1. the reaction CH2NH2* → CH2NH* + H* on Ru(10-11): harmonic transition-state theory on rev-vdW-DF2 (remark: this method missed its lab check on barriers) log₁₀ of the forward rate constant k_f (s⁻¹) at 200 °C 6.2, log₁₀ of the forward rate constant k_f (s⁻¹) at 300 °C 7.3, log₁₀ of the forward rate constant k_f (s⁻¹) at 400 °C 8.2, log10 k_b (s⁻¹ per site, unit coverages) at 300 °C 0.9
2. *CH2C(O)CHC(CH2)O + *O → *CH2C(O)CHC(CH)O + *OH on Mo(321): harmonic transition-state theory on r2SCAN+rVV10//rev-vdW-DF2 (remark: the same calculation in rev-vdW-DF2 missed its lab check on barriers) 200 °C forward rate constant per site at unit coverages, log10(k/s⁻¹) 0.5, 300 °C forward rate constant per site at unit coverages, log10(k/s⁻¹) 2.7, 400 °C forward rate constant per site at unit coverages, log10(k/s⁻¹) 4.3, log10 k_b (s⁻¹ per site, unit coverages) at 300 °C 2.2
3. Rh(CH2CHCH2)3* dissociation into Rh(CH2CHCH2)2* and CH2CHCH2* on H-precovered Rh(111) (5.1 H/nm²), 1.57 nm² cell: harmonic transition-state theory on RPBE//rev-vdW-DF2 (remark: only an estimate, as no saddle converged; may be too fast, as any rise to the separated fragments isn't counted; the reactant is unbound in this method, so this means little) log₁₀ of the forward rate constant k_f (s⁻¹) at 200 °C 11.9, log₁₀ of the forward rate constant k_f (s⁻¹) at 300 °C 12.1, log₁₀ of the forward rate constant k_f (s⁻¹) at 400 °C 12.3
4. elementary step MoO(NH)Cl3* → MoO(NH)Cl2* + Cl* on β-Mo2N(001) (Mo/N termination): harmonic transition-state theory on RPBE//rev-vdW-DF2 log₁₀ of the forward rate constant k_f (s⁻¹) at 200 °C 12.1, log₁₀ of the forward rate constant k_f (s⁻¹) at 300 °C 12.3, log₁₀ of the forward rate constant k_f (s⁻¹) at 400 °C 12.3, log10 k_b (s⁻¹ per site, unit coverages) at 300 °C 5.6
5. reaction IrO(hfac)* → Ir(hfac)* + O* on Ir(111), hfac: hexafluoroacetylacetonate: harmonic transition-state theory on r2SCAN+rVV10//rev-vdW-DF2 (remark: the same calculation in rev-vdW-DF2 missed its lab check on barriers) log₁₀ of the forward rate constant k_f (s⁻¹) at 200 °C 3.0, log₁₀ of the forward rate constant k_f (s⁻¹) at 300 °C 5.1, log₁₀ of the forward rate constant k_f (s⁻¹) at 400 °C 6.5, log10 k_b (s⁻¹ per site, unit coverages) at 300 °C 6.1
6. SiICH3* dissociation to CH3* + SiI* on Si-terminated MoSi2(112) (tetragonal phase): harmonic transition-state theory on optB88-vdW//rev-vdW-DF2 (remark: the same calculation in rev-vdW-DF2 missed its lab check on barriers; the surface itself rearranges) log₁₀ of the forward rate constant k_f (s⁻¹) at 200 °C -0.8, log₁₀ of the forward rate constant k_f (s⁻¹) at 300 °C 1.5, log₁₀ of the forward rate constant k_f (s⁻¹) at 400 °C 3.2, log10 k_b (s⁻¹ per site, unit coverages) at 300 °C 0.5